Simulation summary

PBE0-D3(BJ) run on gaseous Sn(iPr-fmd)2, iPr-fmd: N,N'-diisopropylformamidinato finished: dipole moment μ = 1.12 D, ε_HOMO = -5.86 eV, computed HOMO/LUMO gap, ΔE_H-L = 5.62 eV, ZPE correction to the electronic energy = 1135.1 kJ mol⁻¹, standard-state entropy at 298 K = 699 J/(mol K), strongest IR band position (harmonic) = 1648 cm⁻¹
ωB97X-D3(BJ) run on gaseous MoO2ClF finished: molecular dipole moment = 0.95 D
scalar-relativistic r²SCAN run on an isolated pair of neutral Ar and Ru atoms, lowest electronic state found, positive if the Ru end is positive finished: dipole moment at a separation of 0.6 Å = -0.04 D, dipole moment at a separation of 0.7 Å = 1.66 D, dipole moment at a separation of 0.8 Å = 4.08 D, dipole moment at a separation of 0.9 Å = 3.39 D, dipole moment at a separation of 1 Å = 0.91 D, dipole moment at a separation of 1.1 Å = 0.62 D
PBE0-D3(BJ) run on gaseous AlH2I finished: dipole moment μ = 1.02 D, ε_HOMO = -7.69 eV, computed HOMO/LUMO gap, ΔE_H-L = 5.80 eV, ZPE correction to the electronic energy = 36.2 kJ mol⁻¹, standard-state entropy at 298 K = 273 J/(mol K), strongest IR band position (harmonic) = 760 cm⁻¹
scalar-relativistic r²SCAN run on an isolated pair of neutral Ge and Sn atoms, lowest electronic state found, positive if the Sn end is positive finished: dipole moment at a separation of 2.2 Å = 0.65 D
scalar-relativistic r²SCAN run on selenium–yttrium neutral-atom pair in isolation, lowest state found, positive when the dipole vector (− to +) points toward Y finished: dipole moment at a separation of 0.3 Å = -1.76 D, dipole moment at a separation of 0.35 Å = -2.51 D, dipole moment at a separation of 0.4 Å = 1.21 D, dipole moment at a separation of 0.45 Å = 0.93 D, dipole moment at a separation of 0.5 Å = 0.33 D, dipole moment at a separation of 0.6 Å = 2.27 D
ωB97X-D3(BJ) run on gaseous Ru(OB(OSiH3)2)Cp(CO)2 finished: molecular dipole moment = 5.93 D
PBE0-D3(BJ) run on gaseous LaCl2(NH2) finished: dipole moment μ = 3.12 D, ε_HOMO = -7.70 eV, computed HOMO/LUMO gap, ΔE_H-L = 5.68 eV, ZPE correction to the electronic energy = 67.0 kJ mol⁻¹, standard-state entropy at 298 K = 367 J/(mol K), strongest IR band position (harmonic) = 528 cm⁻¹
scalar-relativistic r²SCAN run on germanium–selenium neutral-atom pair in isolation, lowest state found, positive when the dipole vector (− to +) points toward Se finished: dipole moment at a separation of 2 Å = -1.15 D
scalar-relativistic r²SCAN run on an isolated pair of neutral Fe and Pb atoms, lowest electronic state found, positive if the Pb end is positive finished: dipole moment at a separation of 0.8 Å = 1.21 D, dipole moment at a separation of 0.9 Å = -2.27 D, dipole moment at a separation of 1 Å = -0.96 D, dipole moment at a separation of 1.1 Å = 0.09 D, dipole moment at a separation of 1.2 Å = -1.01 D, dipole moment at a separation of 1.3 Å = -0.97 D
ωB97M-V without VV10//ωB97X-D3(BJ) run on gaseous Si(NSi2H6), name: (disilylamido)silicon finished: molecular dipole moment = 0.70 D
rev-vdW-DF2 run on gaseous Hf(C5H4SiMe3)(C7H7) (C5H4SiMe3 has SMILES C[Si](C)(C)c1cc[cH-]c1, C7H7 has SMILES C1=CC=C[CH-]C=C1), from the crystal with space group P21/c, 4 formula units per primitive cell, hypothetical packing copied from the Zr analogue finished: molecular dipole moment = 2.11 D, lowest harmonic wavenumber = 20 cm⁻¹, Hf-C bond length (avg.) = 2.372 Å
PBE0-D3(BJ) run on gaseous Sn(NH2)2 finished: dipole moment μ = 0.47 D, ε_HOMO = -6.72 eV, computed HOMO/LUMO gap, ΔE_H-L = 5.46 eV, ZPE correction to the electronic energy = 128.7 kJ mol⁻¹, standard-state entropy at 298 K = 312 J/(mol K), strongest IR band position (harmonic) = 247 cm⁻¹
scalar-relativistic r²SCAN run on titanium–lutetium neutral-atom pair in isolation, lowest state found, positive when the dipole vector (− to +) points toward Lu finished: dipole moment at a separation of 0.3 Å = 2.01 D, dipole moment at a separation of 0.35 Å = 0.32 D, dipole moment at a separation of 0.4 Å = 1.33 D, dipole moment at a separation of 0.45 Å = 1.15 D, dipole moment at a separation of 0.5 Å = 0.94 D, dipole moment at a separation of 0.6 Å = 0.63 D
scalar-relativistic r²SCAN run on phosphorus–xenon neutral-atom pair in isolation, lowest state found, positive when the dipole vector (− to +) points toward Xe finished: dipole moment at a separation of 3.25 Å = 0.56 D, dipole moment at a separation of 3.5 Å = 0.33 D, dipole moment at a separation of 3.75 Å = 0.18 D
PBE0-D3(BJ) run on gaseous [Ag(OEt)]2 finished: dipole moment μ = 0.00 D, ε_HOMO = -6.14 eV, computed HOMO/LUMO gap, ΔE_H-L = 4.02 eV, ZPE correction to the electronic energy = 363.2 kJ mol⁻¹, standard-state entropy at 298 K = 469 J/(mol K), strongest IR band position (harmonic) = 1142 cm⁻¹